DFT results

revPBE run on trigonal Sn3Ge2C (P3m1, trigonal) finished: atomic volume = 24.6 Å3/atom
DFT (PBE) run on ZnNi2O4 (Fd-3m), spins ferromagnetic finished: D(E) averaged from about 0.4 eV below to about 0.4 eV above E_F = 0.519 states/eV per atom, spin polarisation in the vicinity of the Fermi level = 88.97 %, maximum site-projected spin moment = 0.786 μ_B
PET-OMat-S (machine-learned potential) run on hexagonal Ag2V3S6Te (P-62m, hexagonal), +2.4% uniaxial strain parallel to [1-100] finished: ΔE vs. the undeformed cell = 3.288 meV per atom, uniaxial stress (+ tensile, − compressive) = 2.446 GPa
DFT (PBEsol) run on orthorhombic GeSi4C5 (Imm2, orthorhombic) finished: atomic volume = 10.6 Å3/atom
SevenNet-0 (machine-learned potential) run on orthorhombic BaSnRu2O6 (Imm2, orthorhombic) finished: atomic volume = 13.3 Å3/atom
HSE06@PBE run on tetragonal MgAg2GeTe4 (I-4, tetragonal) (remark: doubtful: the step to a band edge, which was taken from another method's bands, may not hold here) finished: theoretical E_g (direct) = 0.977 eV
DFT (PBEsol) run on ε-TaN (P-62m, hexagonal), under biaxial strain of +2% in the (0001) plane (remark: doubtful) finished: D(E) averaged from about 0.2 eV below to about 0.2 eV above E_F = 0.101 states/eV per atom
PBE0@PBE run on In2AlGaS6 (P1) finished: theoretical band gap = 3.26 eV